Simulation summary

- amorphous InGaZnO4, nearest metal to an H on metal at an O vacancy holding one H (charge -1; with two electrons trapped on metals): r2SCAN ΔSCF (remark: not checked against measurements; a learned potential made the glass; some sites may ionize in a larger cell; some sites include a lasting rearrangement of the glass; most sites are probably less stable than at charge +1) 1σ scatter in ΔE_B(Zn 2p) over 24 sites where the atom is Zn 0.24 eV
- amorphous indium-zinc oxide (1:1 In:Zn), nearest metal to an H on metal at an O vacancy holding one H (charge +1): LAK ΔSCF on r2SCAN geometries (remark: not checked against measurements; a learned potential made the glass; some sites aren't minima in HSE06; some sites include a lasting rearrangement of the glass) 1σ scatter in ΔE_B(Zn 2p) over 14 sites where the atom is Zn 0.22 eV
- amorphous indium-zinc oxide (5:1 In:Zn), nearest metal to an H on metal at interstitial H (charge -1): HSE06 ΔSCF on r2SCAN geometries (remark: not checked against measurements; a learned potential made the glass; some sites include a lasting rearrangement of the glass; most sites probably have a lower form) 1σ scatter in ΔE_B(Zn 2p) over 5 sites where the atom is Zn 0.15 eV
- amorphous indium-zinc oxide (1:5 In:Zn), metal with a share of the trapped electrons at interstitial H (charge -1; with two electrons trapped on metals): LAK ΔSCF on r2SCAN geometries (remark: not checked against measurements; a learned potential made the glass; most sites may ionize in a larger cell; some sites include a lasting rearrangement of the glass; most sites are probably less stable than at charge +1) 1σ scatter in ΔE_B(Zn 2p) over 30 sites where the atom is Zn 0.31 eV